DFT results

Sr2HfTiO6 (Fm-3m)
functional: DFT-PBEsol
remark: doubtful: the cell and its end members may not have kept one structure
ΔH_mix relative to SrTiO₃ (Pm3̄m) and SrHfO₃ (Pm3̄m): 4.121 meV atom⁻¹